Calculated properties

RPBE gives F2 adsorbed on bare θ-TaN(0001), ending in Ta (coverage 1.12 per nm², reacted: split into 2 × F (on Ta), 1 F-F bond opened) (remark: the surface is metastable, as it has a lower form) a shortest bond from adsorbate F to surface Ta of 2.22 Å.